Calculated properties

Crystal, Symmetry, System, Method, Remark, Mean electron mass [m_e]
HfZr3O8, Pmm2, "-3% biaxial strain in the (001) plane, other dimensions held", DFT-PBEsol, -, 0.81
Ga₈Se₅S₃, "P3m1, No. 156", -, PBE+D3(BJ), -, 0.17
GeSi₁₁, "C2, No. 5", +2.25% shear strain between [100] and [010], DFT (LDA), doubtful: the gap is so narrow that the bands may be inverted, 0.34
NaLaTi₂O₆, "Amm2, No. 38", +3.6% shear strain between [010] and [001], AM05, -, 0.80
Tl₂ClI, "Amm2, No. 38", -, DFT (LDA), -, 0.49
Mg4SeTe3, P-4m2, -, WC, -, 0.19
2H-CuGaO2, P63/mmc, -, DFT-PBE, -, 0.45
LaScSi2O7, C2, -, PW91, -, 2.30
W₂Mo₂S₃Te₅, "Pm, No. 6", +1.5% uniaxial strain along [100], r2SCAN+D3(BJ), -, 0.64
La₃AgSiS₇, "P6₃, No. 173", "-1.5% biaxial strain in the (0001) plane, other dimensions held", DFT-PBE, doubtful, 0.99
VCoSi, "F4̄3m, No. 216", -1% biaxial strain in the (001) plane, DFT-r2SCAN, doubtful, 0.34
HfSn₃Se₆S₂, -, "atomically thin sheet, +0.75% biaxial strain in its plane", DFT-r2SCAN, -, 0.30
Na₂HCl, "R3̄m, No. 166", -, DFT-PBEsol, -, 0.52
Sb4S3Se3, Pmc21, +3.6% uniaxial strain along [001], PBEsol+D3, -, 0.36
GeSe, -, "atomically thin sheet, +1.5% biaxial strain in its plane", WC, -, 0.23
PbHgSSe, "R3m, No. 160", -, WC, -, 0.21
Li2TaNbO6, C2/m, -, vdW-DF, doubtful, 3.62
GeSi3, Cm, -, DFT-PBE, -, 0.25
NaLiTaNbO₆, "R3, No. 146", -0.5% uniaxial strain along [1-100], DFT-PBE, -, 1.35
Lu3CuS3Te2, P-62m, "+3% biaxial strain in the (10-10) plane, other dimensions held", DFT-PBE, -, 0.52
Pb2Sn4SSe5, Cm, -1% uniaxial strain along [001], DFT-PBE, doubtful: the gap is so narrow that the bands may be inverted, 0.15
Rb₄HfSe₄, "P4̄3m, No. 215", -, optB88-vdW, -, 0.38
Sr₂TiN₂F₂, "I4/mmm, No. 139", at 10 GPa, DFT-r2SCAN, doubtful, 0.19
Zn₃SeTe₂, "P3m1, No. 156", -, PBE+D3(BJ), -, 0.09